Calculated properties

| formula | space group | system | theory | remark | top of the highest hop in which the guest moves [eV] |
|---|---|---|---|---|---|
| 4H-silicon carbide | P6₃mc | diffusion of the Bi_Si-V_Si complex, charge state +1, unpaired electrons: 2 | DFT-HSE06 | The figure for the path's top over the lowest pair with no antisite is too high | 5.55 |